First-principles data

With DFT-r2SCAN, we obtain for N_{i}–As_{Si} in Si (global-minimum configuration found for each charge state) (remark: the pair may not be bound) a relaxation volume ΔV_rel of the +2 charge state, Fermi energy at the valence band edge of 8.5 Å3, a V_rel (q = +2, EF = CBM) of 2.9 Å3, a lowest (most negative or least positive) strain derivative of the formation energy among defect orientations, (001) biaxial tension, charge state +2, Fermi level at the valence band maximum of -155 meV/%, a largest (most positive) strain derivative of the formation energy among defect orientations, (001) biaxial tension, charge state +2, Fermi level at the valence band maximum of 108 meV/%, a strain derivative of the defect formation energy for uniaxial stress along [110] (tensile strain positive), charge state +2, EF at the VBM, minimum over defect orientations of -83 meV/% and a maximum strain derivative of the defect formation energy over orientations, uniaxial tension along [110], charge state +2, Fermi level at the VBM of 128 meV/%.
Calculations on the reaction H(g) + H* → H2(g) (abstraction by a radical) at a surface N atom on H-covered GaN(000-1) (H on three top atoms in four, 1.05 nm² cell) with transition-state theory on RPBE//r2SCAN+rVV10 (remark: r2SCAN+rVV10 missed its lab check on barriers) yield a log₁₀ of the rate of crossing the barrier from the gas, per free site, in s⁻¹, at p = 1 Torr and T = 700 °C of 4.4, a log₁₀ of the rate of crossing the barrier from the gas, per free site, in s⁻¹, at p = 1 Torr and T = 900 °C of 4.6 and a log₁₀ of the rate of crossing the barrier from the gas, per free site, in s⁻¹, at p = 1 Torr and T = 1100 °C of 4.8.
With LC-ωPBE-D3(BJ)/SMD//B3LYP-D4, we obtain for the aqueous cleavage of the Ge-Si bond of Ge(OSiH3)2(SiH3)-SiH3 (a cluster model of SiGe under its native oxide) by HF (3 further explicit waters, etchant at 1 mol/L, associative path) (remark: this method missed its lab check; the change with temperature is unreliable; ωB97M-V's barriers for Ge and SiGe are far above those from measured etch rates) a log10(k_Eyring/s⁻¹) per bond at 80 °C with 1 mol/L etchant of -12.8.
With B3LYP-D4/C-PCM, we obtain for the aqueous cleavage of the Si-O bond of Si(CH3)3-OSi(OH)3 (a cluster model of a silylated oxide or low-k film) by water (helped by HF) (reactants plus 3 explicit H2O, etchant conc. 1 M, direct non-adduct route) (remark: this method missed its lab check) a ΔG at 25 °C from the lower to the upper of the two points defining the ωB97M-V barrier of 110.6 kJ/mol.
Calculations on PH3* dissociation to PH2* + H* on the RhAl(110) surface exposing both Al and Rh with RPBE//rev-vdW-DF2 (remark: not checked against measurements) yield a reaction energy with each species adsorbed separately of -0.49 eV.
With DFT-r2SCAN, we obtain for the Σ5 (310)[001] symmetric tilt grain boundary in diamond-cubic C a radius of the largest empty sphere, measured to the nearest atom center of 1.65 angstrom.
With harmonic transition-state theory on RPBE//rev-vdW-DF2, we obtain for the reaction Nb(N(CH3)2)4* → Nb(N(CH3)2)3* + N(CH3)2* on Si-terminated NbSi2(10-12) a log10 of the forward rate constant in s⁻¹ at 200 °C of 8.4, a log10 of the forward rate constant in s⁻¹ at 300 °C of 9.2, a log10 of the forward rate constant in s⁻¹ at 400 °C of 9.7 and a 300 °C reverse rate constant per site at unit coverages, log10(k/s⁻¹) of -10.1.
With r2SCAN+rVV10, we obtain for one Ar atom in amorphous SiBCN containing 8 atomic percent hydrogen (modeled as Si28B24N54C8H10) (energetically preferred site in one glass model, centered 3.13 Å from the nearest atom of the unperturbed network, closest approach Ar–H at 3.15 Å) (remark: not checked against measurements; the glass is a bond-switching model; bonds of the glass change; counted from a lower form of the glass) a dissolution energy (referenced to the free gas, negative if favorable) of -0.29 eV and a zero-point vibrational energy (ZPVE) correction to the solution energy of 0.01 eV.
Calculations on Ag on Ta's site in B-Ta2O5 (C2/c) with DD-RSH-CAM yield a nearest-neighbour Ag–O distance, charge state +4 of 1.92 angstrom, an Ag off-site displacement, q = +4 of 0.30 angstrom, a nearest-neighbour Ag–O distance, charge state +3 of 1.93 angstrom, an Ag off-site displacement, q = +3 of 0.31 angstrom, a nearest-neighbour Ag–O distance, charge state +2 of 2.04 angstrom and an Ag off-site displacement, q = +2 of 0.44 angstrom.
With PBE0-D3(BJ)//ωB97X-D3(BJ), we obtain for the gas-phase ion-pair formation e⁻ + C2H3Cl → CHClCH⁺ (rearranged) + H⁻ + e⁻ (parent molecule: chloroethylene) (remark: not checked against measurements) a thermochemical threshold at 0 K of 12.05 eV.
With r2SCAN+rVV10//rev-vdW-DF2, we obtain for CO2 adsorbed on the Si-terminated (112) surface of tetragonal WSi2 (remark: the same calculation in rev-vdW-DF2 missed its lab check on binding energies) a harmonic Gibbs free energy of adsorption at 10 Pa and 200 °C of 0.09 eV, a harmonic Gibbs free energy of adsorption at 10 Pa and 300 °C of 0.35 eV and a harmonic Gibbs free energy of adsorption at 10 Pa and 400 °C of 0.60 eV.
With DFT-r2SCAN, we obtain for H_{i}–Ge_{Si} in 4H-SiC (4H polytype, charge +1, Cs symmetry, local vibrational mode: the highest of 2, mainly a stretch of C-H) (remark: the neighbours' giving way would lower it by roughly 3%) an anharmonic fundamental wavenumber without mode coupling of 2535 cm^-1, an anharmonic first-overtone frequency of 4842 cm^-1, a ν_anh(0→1) with D replacing H of 1907 cm^-1, an anharmonicity-corrected H/D isotopic wavenumber ratio of 1.329 and an anharmonic frequency shift relative to the harmonic value of -7.6 %.
With TASK, we obtain for a Si dangling bond (backed by one Ge, one O and one Si) near the interface of SiO2 on Si0.5Ge0.5(001) strained to Si (0.7 Å into the Si0.5Ge0.5 from interface 2) (remark: one site in one model; shallow levels aren't counted) a charge state stable throughout the band gap of Si0.5Ge0.5 of 0.00 e.
With ωB97M-V/SMD//B3LYP-D4, we obtain for the aqueous cleavage of the Si-N bond of Si(NHSiH3)3-NH2 (a cluster model of silicon nitride) by water (helped by H2PO4⁻) (3 further explicit waters, etchant at 1 mol/L, associative path) (remark: this method missed its lab check; the change with temperature is unreliable; ωB97M-V's Si-N barriers are far below those from measured etch rates) a maximum Gibbs energy rise from the reactants or any on- or off-path minimum to a later transition state at 80 °C of 60.8 kJ/mol, a log10(k_Eyring/s⁻¹) per bond at 80 °C with 1 mol/L etchant of 3.9, a maximum Gibbs energy rise from the reactants or any on- or off-path minimum to a later transition state at 160 °C of 77.1 kJ/mol and a log10(k_Eyring/s⁻¹) per bond at 160 °C with 1 mol/L etchant of 3.7.
Calculations on an isolated pair of neutral N and V atoms (lowest electronic state found, relative to the separate atoms) with scalar-relativistic MP2 (remark: not checked against measurements) yield an interatomic potential at 1.4 Å of -5.068 eV.
With PBEsol ΔSCF on r2SCAN+rVV10 geometries, we obtain for a Cl atom (in Cl3Hf; bonded to Hf; accepting an H bond from O; one of 3 alike) of reacted HfCl4 (split into Cl3Hf (on O) and Cl (with no bond to the surface)) on OH/H2O-terminated AlN(0001) (3:1, one adsorbate on each top Al atom) (adsorbate coverage of 1.00 per nm²) (remark: not checked against measurements; the slab has an unscreened polarization field; the surface is metastable, as it has a lower form; other products may be lower) a Cl 2p3/2 binding energy shift relative to Cl bonded to Hf in gas-phase HfCl4 of -2.93 eV.